DFT results

1. TaFeC (110) surface [P4/mmm]: r2SCAN surface energy σ 2.1 J/m^2
2. RbTiCdAs₂ [Ibca]: r2SCAN formation energy -0.7 eV atom⁻¹
3. LuZrCN [R3m]: r2SCAN magnetic moment 0.0 μB per atom
4. Ba2NiRuTe6 [C2]: r2SCAN average volume per atom 32 Å³/atom
5. Nb₅Ge₄ [Pnma]: PBEsol+DMFT at 600 K with a fixed double counting, paramagnetic DMFT spectral gap in the paramagnetic state 0.0 eV, DMFT mass renormalization 1.11, γ per formula unit (DMFT) 15.0 mJ/(mol K²), maximum root-mean-square z component of the instantaneous local moment in DMFT 1.75 μB, maximum single-axis long-lived local moment of the paramagnetic phase from DMFT 0.11 μB
6. V₂MoO₅ [C2/m]: r2SCAN+U formation energy -2.1 eV atom⁻¹
7. Ni2Rh2O5 [P1]: r2SCAN+U magnetic moment 0.0 μB per atom
8. Li₄SeO₅ [C2/c]: r2SCAN formation energy -1.7 eV atom⁻¹
9. KWN₂ [I4̄2d]: r2SCAN magnetic moment 0.0 μB per atom
10. Ba₃RhAs₃ [Cmme]: r2SCAN (remark: the magnetic order is undecided) magnetic moment 0.1 μB per atom
11. Bi₃GaSe₆ [P2₁/m]: r2SCAN+rVV10 calculated density 6.88 g cm⁻³, signed distance to the hull of all other phases (positive above) 20 meV/atom, cohesive energy Ec 3.17 eV atom⁻¹
12. MnVBO4 [Pnma]: r2SCAN+U formation energy -2.5 eV atom⁻¹
13. TiSnSe₃ [Pnma]: rev-vdW-DF2 formation energy -0.9 eV atom⁻¹
14. FePO4 [C2]: r2SCAN+U calculated density 2.55 g cm⁻³, signed distance to the hull of all other phases (positive above) 322 meV/atom [lab value: FePO4 (α, trigonal, P3121): density = 3.05 g/cm³ (298 K, average of several determinations, X-ray crystal structure)]
15. Cu₂NiSiS₄ [Fmm2]: r2SCAN maximum on-site magnetic moment 1.28 μB, saturation magnetic polarisation Js 0.00 T, magnitude of the spin polarisation of the Fermi-level density of states 0.00 %, energy by which FM order is favored over the best competing order -6 meV per magnetic atom
16. Sr₂CoGaO₅ [P1]: r2SCAN+U K0 120 GPa
17. CsClO₄ [P4/nmm]: HSE06 calculated direct band gap 7.59 eV
18. Sc₂Fe [P1̄]: r2SCAN shear modulus 29 GPa, Young's modulus 76 GPa
19. CoTa₂S₆ [P1̄]: r2SCAN+rVV10 calculated density 5.77 g cm⁻³, signed distance to the hull of all other phases (positive above) 36 meV/atom, cohesive energy Ec 5.40 eV atom⁻¹
20. Mg2ZrO4 [P2/c]: r2SCAN calculated density 4.47 g cm⁻³, signed distance to the hull of all other phases (positive above) 38 meV/atom, cohesive energy Ec 6.19 eV atom⁻¹
21. Ti3SiO6 [C2]: r2SCAN+U average volume per atom 10 Å³/atom
22. ordered Cs₀.₈K₀.₂S [Cm]: r2SCAN calculated density 2.89 g cm⁻³, signed distance to the hull of all other phases (positive above) 57 meV/atom, cohesive energy Ec 2.90 eV atom⁻¹
23. Sc2C [P-3m1]: r2SCAN shear modulus 34 GPa, Young's modulus 91 GPa
24. Ba₂PdMoTe₄ [P1]: r2SCAN formation energy -1.2 eV atom⁻¹